First-principles data

Crystal, Symmetry, System, Functional, Remark, ΔEf [eV]
Pd3NaSi2, Imm2, "neutral sodium vacancy (site 1 of 2), relative to the pure elements, supercell of 36 atoms", r2SCAN+SOC, doubtful: it includes the strain energy of another functional's geometry, 1.72
In7As5Sb2, Immm, "neutral Sb vacancy, 28-atom cell, from the pure elements", r2SCAN+SOC, doubtful: it includes the strain energy of another functional's geometry, 0.15
WCr2, Fd-3m, "neutral W vacancy, 24-atom cell, Cr-rich", MACE-MPA-0 (machine-learned potential), -, 4.13
In7P4Sb3, P1, "neutral antimony on the phosphorus site (site 4 of 4), relative to the pure elements, supercell of 28 atoms", vdW-DF-cx, -, 0.31
La2IrAu3Al4, P-4m2, "neutral Ir-on-La antisite, 30-atom cell, from the pure elements", r²SCAN, -, 4.19
Ta2NbSb, P42/mmc, "neutral Ta-on-Nb antisite, 32-atom cell, from the pure elements", r²SCAN, -, 0.28
MgAgF4, P21/c, "neutral O interstitial, 24-atom cell, from the pure elements", MACE-MPA-0 (machine-learned potential), -, 2.25
Sn2Ni, Fm-3m, "neutral nickel interstitial, Ni-rich limit, 24-atom supercell", r2SCAN-L, doubtful: it includes the strain energy of another functional's geometry, 1.31
Zn4Hg2STe5, Cm, "neutral zinc vacancy (site 4 of 4), relative to the pure elements, supercell of 36 atoms", r2SCAN+D3(BJ), doubtful: it includes the strain energy of another functional's geometry, 2.83
CuKTe, P-6m2, "neutral potassium interstitial, relative to the pure elements, supercell of 24 atoms", r²SCAN, -, 1.74
La2Pd2In, P4/mbm, "neutral La-on-Pd antisite, 30-atom cell, from the pure elements", r²SCAN, -, 2.83
Ni4IrNb, F-43m, "neutral iridium vacancy, relative to the pure elements, supercell of 24 atoms", r²SCAN, -, 2.72
SnCoAc2O6, C2/m, "neutral cobalt on the actinium site, relative to the pure elements, supercell of 30 atoms", r2SCAN+rVV10, not the ground state; doubtful: it includes the strain energy of another functional's geometry, 8.22
Cd4GeSiO8, P2/m, "neutral oxygen vacancy (next to 1 Si), relative to the pure elements, supercell of 28 atoms", r2SCAN+D3(BJ), doubtful: it includes the strain energy of another functional's geometry, 4.42
FeMnLaSi2, I-4m2, "neutral iron vacancy, relative to the pure elements, supercell of 25 atoms", r2SCAN+rVV10, -, 1.05
KLi2F3, I4/mmm, "neutral F vacancy (4-fold site), 54-atom cell, from the pure elements", r2SCAN+D3(BJ), -, 7.22
ordered In0.5Ga0.5As, Pmm2, "neutral arsenic on the gallium site (site 1 of 2), relative to the pure elements, supercell of 24 atoms", HSE06, doubtful: it includes the strain energy of another functional's geometry, 2.34
PtMo5Nb6, C2/m, "neutral molybdenum on the niobium site (next to 7 Mo, 6 Nb and 1 Pt), relative to the pure elements, supercell of 24 atoms", HSE06, doubtful: it includes the strain energy of another functional's geometry, 0.56
In3Pd4Hf, I4/mmm, "neutral palladium on the hafnium site, relative to the pure elements, supercell of 32 atoms", r2SCAN+SOC, doubtful: it includes the strain energy of another functional's geometry, 1.02
Al8AgCuRh2, P-1, "neutral oxygen interstitial, relative to the pure elements, supercell of 24 atoms", MACE-MPA-0 (machine-learned potential), -, -3.15
Ta3TiC3Si, Cm, "neutral C vacancy (next to 3 Ta and 2 Ti), 24-atom cell, from the pure elements", LDA, doubtful: it includes the strain energy of another functional's geometry, 1.70
GeSe2, I-42d, "neutral Ge vacancy, 30-atom cell, Ge-rich", PBEsol, -, 1.91
NbLaBa2O6, P2_1/c, "neutral niobium on the lanthanum site, relative to the pure elements, supercell of 40 atoms", r²SCAN, -, 3.10
GaIr3La2, R-3m, "neutral iridium vacancy, relative to the pure elements, supercell of 24 atoms", r²SCAN, -, 1.75